Calculated properties

BaO3Rh (space group P6_3/mmc, hexagonal) / r2SCAN / atomic volume 14 Å^3/atom
Mg3Mn3Se2Te4 (space group P3m1, trigonal) / PBEsol / crystallographic density D_x 4.240 g/cm^3 / ⟨d_NN⟩ 2.633 Å / unit cell dimension a 4.384 Å / c-axis length 21.32 Å / mean distance between the manganese site and the 4 closest atoms 2.684 Å
BiCoRh2 (space group I4/mmm, tetragonal), spins 120° spiral / HSE12s / calculated VBM–CBM gap 0.0 eV
CoAu3C6N6 (space group P-31m) / revTPSS / calculated VBM–CBM gap 2.8 eV
BiRbSn (space group P6_3mc, hexagonal) / SevenNet-0 (machine-learned potential) / C44 5.50 GPa / ν_H 0.266 / isotropic aggregate V_P 1.923 km s⁻¹ / transverse elastic wave velocity in the polycrystal 1.086 km s⁻¹ / Debye temperature from elastic constants 102.3 K
CoFe2MnNi2 (space group P2/m, monoclinic) / PBEsol / mean distance between the iron site and the 12 closest atoms 2.458 Å
Zn3SeTe2 (space group C2/c) / vdW-DF2 (remark: doubtful: it includes the strain energy of another functional's geometry) / formation energy per atom -0.2 eV per atom
Co4Pd5In (space group P4/mmm) / PBEsol / atomic volume 14 Å^3/atom
AlAsInP (space group Pmm2, orthorhombic), at 3 GPa / PBEsol / lowest q = 0 optical phonon frequency ν_opt (minus sign if imaginary) 69.26 cm-1
infinite-layer CaFeO2 (space group P4/mmm, tetragonal), at 4 GPa / HSE06 / calculated VBM–CBM gap 0.0 eV
Ni3Sb (space group P6_3/mmc, hexagonal), at 10 GPa / PBEsol+DMFT / maximum long-time d-shell magnetic moment in the paramagnetic phase 0.080 μB / maximum instantaneous local moment of a d shell 0.965 μB / mass enhancement m*/m 1.431
CdCl6CsIr (space group P312, trigonal), on the lattice of CsMgIrCl6 / HSE06 (remark: doubtful) / directionally averaged hole effective mass (harmonic mean) 2.745 m0